## Li/Zr co-doped zinc-blende GaN (4.17% Li and 8.33% Zr, as fractions of cation sites), zero stress, one Ga₄₂Zr₄Li₂N₄₈ special quasirandom structure (SQS)
r2SCAN+rVV10 results
cell volume per cation: 23.33 Å^3

## amorphous In2O3, O vacancy (charge +1; the missing O was bonded to 4 In; nearest metals In at 1.9 Å, In at 2.2 Å, In at 2.2 Å, In at 2.7 Å and In at 4.0 Å)
DFT-HSE06 results
remark: not checked against measurements; a learned potential made the glass; it may ionize in a larger cell
energy measured from the midpoint of the two neighbouring charge states' energies (never thermodynamically stable if positive): 0.36 eV

## single gas-phase pair of neutral Te and Ir atoms, lowest-energy state found, with respect to the isolated atoms
scalar-relativistic ωB97M-V results
remark: not checked against measurements
interaction potential at an internuclear distance of 0.4 Å: 8605.0 eV
interaction potential at an internuclear distance of 0.45 Å: 5982.9 eV
interaction potential at an internuclear distance of 0.5 Å: 4305.9 eV
interaction potential at an internuclear distance of 0.6 Å: 2393.8 eV
interaction potential at an internuclear distance of 0.7 Å: 1379.4 eV
interaction potential at an internuclear distance of 0.8 Å: 817.7 eV

## P on S's site in free-standing monolayer 2H-MoS2
dielectric-dependent range-separated hybrid r2SCAN results
remark: such values missed their lab check
trap level E_t − E_v (1+/0): -0.06 eV
trap depth E_c − E_t (1+/0): 2.81 eV
position of the +1/0 defect transition level relative to E_vac: -6.71 eV
trap level E_t − E_v (0/1−): 1.04 eV
trap depth E_c − E_t (0/1−): 1.71 eV
position of the 0/-1 defect transition level relative to E_vac: -5.61 eV